DFT results

AlZn2AgSe4 (space group I-42m) by HISS -> conduction-band effective mass 0.16 m_e
Nb3Si2 (space group P4/mbm) by PBEsol+SOC -> D(E) averaged from about 0.4 eV below to about 0.4 eV above EF 0.599 states/eV per atom
ZrAg2In (space group P4mm), (110) surface, 4.5 Å film by r2SCAN -> electron work function 4.13 eV
NiY2Ge6(010) surface (space group Amm2), slab thickness = 7.9 Å by LDA (remark: doubtful) -> D(E) averaged from about 0.2 eV below to about 0.2 eV above EF 0.425 states/eV per atom
Au2RbPSe4(010) surface (space group I222), slab thickness = 8.0 Å by HISS -> CBM depth below vacuum 3.01 eV
Al5Ir (space group I4/mcm), neutral Al interstitial, 24 atoms per supercell by r2SCAN -> D(E) averaged from about 0.4 eV below to about 0.4 eV above EF 0.210 states/eV per atom
ordered CdTe0.125Se0.5S0.375 (space group Cm) by SevenNet-l3i5 (machine-learned potential) -> mean atomic volume 29.2 A^3/atom
Y6Sb5Se (space group C2/m), neutral Y vacancy (site 2 of 2), 36 atoms per supercell by r2SCAN -> average outward movement of the atoms coordinating the defect site 0.007 Å, maximum atomic displacement in the host lattice 0.148 Å
Bi2CuCs5 (space group R-3m), neutral Bi vacancy, 32 atoms per supercell by DSH (remark: doubtful) -> theoretical width of the largest electronic gap close to EF 0.615 eV
ordered Ga0.5Al0.5P0.5Sb0.5 (space group Cm) by PET-OMAD-S (machine-learned potential) -> mean atomic volume 24.2 A^3/atom
Al11RhLa (space group P-1) by r²SCAN-L -> D(E) averaged from about 0.4 eV below to about 0.4 eV above EF 0.407 states/eV per atom
Ga3TeSeS, Cd replacing Ga (next to 1 Ga and 3 Se) in a sheet, 1/18 substitution by HSE06 (remark: doubtful: the result may owe much to the strain of another method's geometry) -> theoretical width of the largest electronic gap close to EF 2.096 eV
ZrAuZn2 (space group F-43m) by PBEsol -> D(E) averaged from about 0.4 eV below to about 0.4 eV above EF 0.339 states/eV per atom
TiRb2Br4I2(001) surface (space group C2/m), slab thickness = 12.4 Å by PBEsol -> theoretical bandgap energy 1.18 eV
Y4N2Te3(010) surface (space group C2/m), slab thickness = 8.1 Å by HSE06 -> theoretical bandgap energy 1.98 eV
ordered Hf0.5Ti0.5Se1.25Te0.75 (space group Pm), 2D sheet, number of layers: 2 by r²SCAN+D3(BJ) -> cleaving energy 0.37 J m-2